Computed values

When orthorhombic CoNi2IrAl4 in Pmmm, #47 is calculated with GGA-PBEsol, the elastic Debye temperature θD is 477.3 K.